compound  space group  system  method  remark  share of the equilibrium shape on {001} [%]
SmCu2Ga2  P4/nmm  -  DFT-r2SCAN  -  1.2
tetragonal LiPmSb2  P4/nmm  -  r²SCAN+rVV10  -  6
tetragonal Zr3Se  P42/n  -  DFT-r2SCAN  -  4.1
tetragonal V7In  I4/mmm  face: (0 0 1)  DFT-PBEsol  -  18.9
Al2GeS  I-42d  -  r²SCAN+rVV10  -  4
tetragonal GdCo2B2  I4/mmm  -  DFT-r2SCAN  -  10.9
TiBi4  P4/mcc  -  r²SCAN+rVV10  -  0.0
tetragonal CuMg2GaTe4  I-42m  -  r²SCAN+rVV10  -  1.4
tetragonal CdZnSn2As4  I-4  -  r²SCAN+rVV10  -  1.9
tetragonal NiTa2O6  P42/mnm  -  DFT-r2SCAN  -  5.7
tetragonal La4Al2O  I4/mmm  -  DFT-r2SCAN  -  26.8
Mg2GeO4  Fd-3m  -  DFT-r2SCAN  with most of the surface rearranged  36.8
tetragonal Cu2HgSiSe4  I-42m  -  r²SCAN+rVV10  -  17.7
tetragonal VPt8  I4/mmm  -  r²SCAN+rVV10  -  6.4
tetragonal Ta2Be  I4/mcm  -  r²SCAN+rVV10  -  4.2
tetragonal LiPtIn4  I4/mcm  -  r²SCAN+rVV10  -  9.8